DFT results

r2SCAN+U+rVV10 run on perovskite potassium nickel trifluoride (space group Pm-3m) finished: ΔE_f = -2.68 eV per atom